First-principles data

GGA-PBEsol run on Ga6AlInO12 (gallium aluminum indium oxide) [P1, No. 1] (remark: doubtful: the cell and its end members may not have kept one structure) finished: mixing energy relative to Ga3AlO6 and Ga3InO6 in the Cm structure = -5.274 meV atom⁻¹